Simulation summary

a (100)-oriented tetragonal AuCsBr₃ perovskite surface (slab thickness = 11.5 Å) was studied in DFT-r2SCAN, where its E_vac − E_CBM equals 5.36 eV.
Within HSEsol, a (112̄0)-oriented InCdSbS surface (R3m, no. 160) (slab thickness = 8.8 Å) is found to have an E_vac − E_CBM of 3.76 eV.
Within DFT-HSE06, a (100)-oriented AlAsO₄ surface (Cmmm, no. 65) (slab thickness = 6.0 Å) is found to have an E_vac − E_CBM of 8.17 eV.
Within LDA+U, the (001) surface of UPb2TeO8 (P21/c) (7.9 Å film) is found to have an E_vac − E_CBM of 3.58 eV.
Within HISS, a 2D sheet of In₂SeS (Pmn2₁, no. 31) (2-layer-thick film) is found to have an E_vac − E_CBM of 4.27 eV.
a (100)-oriented LiNaSeO₄ surface (I4̄, no. 82) (slab thickness = 13.2 Å) was studied in TASK, where its E_vac − E_CBM equals 1.85 eV.
Within BLYP, a (112̄0)-oriented Mg₂SrF₆ surface (P3̄1m, no. 162) (slab thickness = 10.5 Å) is found to have an E_vac − E_CBM of 2.10 eV.
Within DFT-HSE06, a (110)-oriented CsCl-type KF surface (slab thickness = 13.5 Å) is found to have an E_vac − E_CBM of 0.56 eV.
Within r2SCAN+D4, a (110)-oriented Bi₃NaO₄Br₂ surface (Amm2, no. 38) (slab thickness = 3.9 Å) is found to have an E_vac − E_CBM of 2.86 eV.
The (11-20) surface of MgPb4S2Se3 (R3m) (8.3 Å film) was studied in TASK (remark: doubtful: the cells may differ in a second way, such as a distortion that only some of them made, so their differences needn't come from the stated change), where its E_vac − E_CBM equals 2.23 eV.
a (112̄0)-oriented TlLaSSe surface (R3m, no. 160) (slab thickness = 10.7 Å) was studied in DFT (LDA), where its E_vac − E_CBM equals 3.02 eV.
A (100) surface slab of TlHF₂ (~9 Å thick, indexed on the ordered crystal's axes, outermost F replaced by Br) was studied in DFT (LDA), where its E_vac − E_CBM equals 4.95 eV.